Computed values

[r2SCAN+rVV10//rev-vdW-DF2] adsorbed H atom on the Si-terminated CoSi2(111) surface precovered with 9.0 Cl atoms/nm², 1.12 nm² of surface per periodic cell (remark: the same calculation in rev-vdW-DF2 missed its lab check on clean surfaces; the surface itself rearranges; may include a further rebuilding of the surface): ΔE_f (vs. H2(g)) = -0.35 eV, E_ads − E_ads(clean surface), positive if weaker = 0.15 eV
[r2SCAN-D4/SMD//B3LYP-D4] the aqueous cleavage of the Si-N bond of Si(OH)3-N(CH3)SiH3 (a cluster model of SiCN) by HF with H3O⁺, 3 further explicit waters, etchant at 1 mol/L, its parts already together, associative path (remark: this method missed its lab check; the change with temperature is unreliable; ωB97M-V's Si-N barriers are far below those from measured etch rates): log10 of the per-bond transition state theory rate in s⁻¹ at 80 °C with 1 M preformed etchant complex = 9.3
[DFT (r2SCAN)] a-InGaZnO (In:Ga:Zn = 2:1:3), Zn atom (bonded to 5 O; 2.06 Å from the defect) at an O vacancy (charge +2; the missing O was bonded to 1 In and 3 Zn; nearest metals Zn at 1.9 Å, Zn at 2.1 Å, In at 2.5 Å, Zn at 2.6 Å and Zn at 3.1 Å) (remark: such values missed their lab check; a learned potential made the glass): QCC C_Q for Zn-67 = 11.5 MHz, electric-field-gradient (EFG) asymmetry η = 0.68
[LAK on r2SCAN geometries] amorphous In-Ga-O with In:Ga = 1:2, O atom (neighbours Ga at 1.82 Å (which has 5 O), Ga at 1.90 Å (5 O), In at 2.14 Å (4 O); 3.18 Å from the defect) at an O vacancy holding one H (charge 0; as H on metal; the missing O was bonded to 1 In and 3 Ga; nearest metals Ga at 1.4 Å, Ga at 2.2 Å, In at 2.3 Å, Ga at 2.7 Å and Ga at 3.3 Å) (remark: a learned potential made the glass; it may ionize in a larger cell; this form is never the stable one in HSE06): site-projected s spin magnetisation (PAW sphere) = 0.010 electrons, p component of the local spin magnetization in the PAW sphere = 0.057 electrons
[r2SCAN+rVV10] one NH3 molecule on free-standing pristine hexagonal bilayer SiO2, in its well within the opening: mean in-plane displacement of the closest O atoms away from the guest (opening widening) = 0.04 angstrom, mean in-plane displacement of the closest Si atoms away from the guest (opening widening) = 0.01 angstrom
[RPBE//rev-vdW-DF2] atomic H adsorbed on Al/Rh-terminated RhAl(110) precovered with 5.9 Cl per nm², 1.01 nm² cell (remark: the same calculation in rev-vdW-DF2 missed its lab check on clean surfaces): ΔE_f (vs. H2(g)) = -0.17 eV, E_ads − E_ads(clean surface), positive if weaker = 0.19 eV
[HISS] Si dangling bond (backed by two O and one Si) with added NH2 near the interface of SiO2 on Si0.75Ge0.25(110) strained to Si, 1.4 Å deep in a-SiO2, measured from interface 1 (remark: one site in one model; the site was built around H, so may be tight; a lower structure may be missing; not checked against measurements): passivation energy with atoms taken from or released to N2 and H2 molecules, E_F at mid-gap of Si0.75Ge0.25 (negative exothermic) = -3.11 eV, passivation energy E_pass (NH3 in, 1/2 H2 out, negative = exothermic) at midgap Fermi level of Si0.75Ge0.25 = -1.88 eV
[r2SCAN-D4//rev-vdW-DF2] solid Hf(C9H16NO2)2(NEt2)2 (C9H16NO2 has SMILES COCCCN=C(C)C=C(C)[O-]), hypothetical molecular crystal, C2/c, primitive cell containing 2 f.u., structure prototype: the Zr analog (remark: the same calculation in rev-vdW-DF2 missed its lab check on differences between like compounds): electronic sublimation energy (no vibrational corrections) = 142.2 kJ mol⁻¹, heat of sublimation at 298 K (approximated as static energy − 2RT) = 137.2 kJ mol⁻¹, dispersion component (D4) of the static energy of sublimation = 100.9 kJ mol⁻¹
[RPBE//r2SCAN+rVV10] otherwise pristine GaP(110) surface, reaction AsH3(g) + CH3* → AsH2* + CH4(g) (exchange with a surface group; the molecule's H atom bonds to the surface group's C atom, and the rest of the molecule stays on the surface) at a surface Ga atom, H* on a neighboring P, 1.25 nm² periodic cell (remark: not checked against measurements): pre-reaction adsorption energy (negative = energetically favorable) = -0.13 eV, energy of reaction ΔE_r (reactants and products both separated) = -0.82 eV, energy change on going from infinitely separated reactants to surface-bound products, before any desorb = -0.63 eV, gaseous product desorption energy = -0.18 eV
[TASK] nitrogen-vacancy–hydrogen complex near the interface of SiO2-capped GaN(1-100), 0.5 Å deep in GaN, measured from interface 1 (remark: one site in one model; the passivant doesn't stay bonded at the defect; includes a wider rearrangement of the stack; the same calculation in HSE06 missed its lab check): -1/-2 trap level above the GaN valence band edge = 3.03 eV
[r2SCAN+rVV10] monolayer MoTe2 with an adsorbed Ru_2 cluster (remark: this method missed its lab check; reactions weren't searched for, so a lower one may exist): relative energy of the surface-bond-cleaving geometry versus the lowest-lying intact geometry = -4.48 eV
[hybrid DFT (HSE06)] BN (F-43m), C on N's site next to C on N's site, in its lowest form at each charge (remark: not checked against measurements): shift of the defect formation energy on -1.5% hydrostatic volume change, q = +1, Fermi level pinned at the valence band maximum = 170 meV, shift of the defect formation energy on +1.5% hydrostatic volume change, q = +1, Fermi level pinned at the valence band maximum = -174 meV, formation energy at +1% strain under [110] uniaxial stress relative to the unstrained crystal, charge state +1, energetically most favourable orientation, Fermi level at the valence band maximum = -78 meV